Experimentally, InSb (F-43m) has a work function of 4.75 eV (single crystal, (110) face, n-type). GGA-PBEsol predicts that the (110) surface plane of InSb (space group P4$_2$/mnm, no. 136) (8.4 Å thick film) has a workfunction of 4.66 eV.
r²SCAN gives Sn substituting for Ti in a sheet of ZrTi3Se8 (1 in 9) a workfunction of 5.59 eV.
DFT-LDA predicts that a slab model of the (100) surface of Cr$_4$Ru (thickness ≈ 10 Å, indexed as {210} in the underlying cubic cell) has a workfunction of 4.58 eV.
r²SCAN+D3(BJ) predicts that the (110) surface plane of Y$_2$ZrAs$_3$ (space group I4/mmm, no. 139) (8.4 Å thick film) has a workfunction of 3.47 eV.
SCAN+rVV10 predicts that the (100) surface plane of CaAgCuSi$_2$ (space group I$\bar{4}$m2, no. 119) (8.2 Å thick film) has a workfunction of 4.04 eV.
GGA-PBEsol gives the (100) surface plane of VTe$_4$ (space group P4/mcc, no. 124) (6.4 Å thick film) a workfunction of 4.59 eV.
r²SCAN predicts that the (101) surface plane of NiCu$_4$Al$_5$ (space group P4/mmm, no. 123) (11.6 Å thick film) has a workfunction of 4.49 eV.
DFT-LDA gives the (0001) surface plane of NpPd$_3$ (space group P6$_3$/mmc, no. 194) (21.3 Å thick film) a workfunction of 4.21 eV.
HSE predicts that the (100) surface plane of Ti$_4$CoCu$_3$ (space group I4mm, no. 107) (8.6 Å thick film) has a workfunction of 4.19 eV.
HSE predicts that the (110) surface of Co4AgAl5 (space group P4/mmm) (8.0 Å film) has a workfunction of 4.67 eV.
r²SCAN+rVV10 gives the (100) surface plane of CaMg$_2$Cu$_4$ (space group I4/mmm, no. 139) (13.1 Å thick film) a workfunction of 4.03 eV.
HSE predicts that the (101) surface plane of Sc$_3$Mo$_4$ (space group I4/mmm, no. 139) (9.4 Å thick film) has a workfunction of 3.49 eV.
optB86b-vdW predicts that the (101) surface plane of Co$_2$PtAl$_3$ (space group P4/mmm, no. 123) (10.7 Å thick film) has a workfunction of 4.19 eV.
r²SCAN predicts that a slab model of the (0001) surface of CoCu$_4$ (~10 Å thick ({111} of the parent cubic lattice), outermost Cu replaced by Ag) (remark: doubtful) has a workfunction of 4.68 eV.
HSE predicts that the (11-20) surface of BaRhAg2In4 (space group R-3m) (11.5 Å film) has a workfunction of 3.73 eV.
GGA-PBEsol predicts that the (100) surface plane of CaIn$_2$Ga$_2$ (space group I4/mmm, no. 139) (4.6 Å thick film) has a workfunction of 4.13 eV.
HSE gives the (010) surface plane of Sc$_4$CP$_2$ (space group Pbam, no. 55) (15.5 Å thick film) a workfunction of 2.70 eV.
DFT-LDA gives the (100) surface plane of LaRuGe (space group P4/nmm, no. 129) (4.3 Å thick film) a workfunction of 3.62 eV.
r²SCAN+SOC predicts that the (110) surface plane of LaZnAl (space group Pnma, no. 62) (7.9 Å thick film) has a workfunction of 3.04 eV.
r²SCAN predicts that the (10$\bar{1}$0) surface plane of Sc$_2$PdGa$_3$ (space group P6$_3$/mmc, no. 194) (4.6 Å thick film) has a workfunction of 3.54 eV.
HSE predicts that the (10$\bar{1}$0) surface plane of Ca$_2$Ag (space group P$\bar{6}$2m, no. 189) (7.1 Å thick film) has a workfunction of 2.76 eV.
HSE gives the (110) surface plane of MgPd$_5$Ag$_4$ (space group P4/mmm, no. 123) (8.9 Å thick film) a workfunction of 4.53 eV.
BEEF-vdW gives the (110) surface plane of Cr$_3$GaC (space group Cmcm, no. 63) (10.9 Å thick film) (remark: doubtful) a workfunction of 4.03 eV.
GGA-PBEsol gives the (100) surface plane of Mn$_2$Fe$_5$Co (space group I4mm, no. 107) (5.9 Å thick film) a workfunction of 4.99 eV.